Formula  Space group  System  Functional  Remark  Result
TiVB2  No. 12  2/2 SL  PBEsol  -  formation energy -0.9 eV/atom
CrFeCoRu  No. 119  1/1 SL  MACE-MPA-0 (machine-learned potential)  -  shear modulus (Hill average) 111.7 GPa; Young's modulus (Hill average) 283.5 GPa; elastic constant C11 301.3 GPa; elastic constant C12 188.6 GPa; elastic constant C13 144.2 GPa; elastic constant C33 286.9 GPa
Hg3ZnS2Te2  No. 156  -  r²SCAN  -  formation energy -0.3 eV/atom
scandium(III) selenide (Sc2Se3)  -  sheet, bilayer, parallel stacking, Se over Se  LDA  -  theoretical band gap 1.3 eV
Fe2CuCo2NiCd2  No. 115  -  MGGAC  -  net magnetic moment 1.2 μB/atom
FeCo2Ni2Pt  No. 38  1/1 SL  PBEsol  -  formation energy -0.1 eV/atom
Mn2Co2SiGe  No. 187  1/1 SL  r²SCAN  doubtful  volume 12 Å³/atom
Cu6InSn  No. 129  2/2 SL  HSE06  -  theoretical band gap 0.0 eV
HfSSe  -  sheet  PBEsol  -  electron affinity 5.1 eV
PdPtNi2Ge2  P4mm  1 + 1 superlattice  r²SCAN  -  volume 14 Å³/atom
MgVIrZn  No. 216  -  LDA  -  volume 14 Å³/atom
Sn4S4Se3Te  No. 156  -  rev-vdW-DF2  -  volume 25 Å³/atom